Computed values

r²SCAN gives LaAu4Ge (space group Cmcm) an electrons per atom (filled shells, La 5d) of 2.1, a band centre from the Fermi level (filled shells, La 5d) of -3.24 eV, an electrons per atom (filled shells, La 4f) of 0.2, a band centre from the Fermi level (filled shells, La 4f) of -2.59 eV, an electrons per atom (filled shells, Au 5d) of 9.6 and a band centre from the Fermi level (filled shells, Au 5d) of -4.65 eV. r²SCAN gives Y2Ta2GeSi (space group P4mm) an electrons per atom (filled shells, Ge 4p) of 3.2, a band centre from the Fermi level (filled shells, Ge 4p) of -2.71 eV, an electrons per atom (filled shells, Si 3p) of 3.1 and a band centre from the Fermi level (filled shells, Si 3p) of -2.70 eV.